Calculated properties

Au8Ag (I4/mmm) | r2SCAN | DOS within ~0.2 eV of E$_F$ 0.275 states/eV per atom